{"compound": "GdGa", "space_group": "No. 63", "method": "r²SCAN", "L* value": 70, "CIE 1976 a* coordinate": 3, "colour coordinate b*": 0.00, "metric chroma C*_ab": 3}
{"compound": "RbLiHgS2", "space_group": "No. 119", "method": "r2SCAN+rVV10 shifted to the HSE06 gap", "n_o(589 nm)": 2.51, "refractive index n_c at 589 nm": 2.58}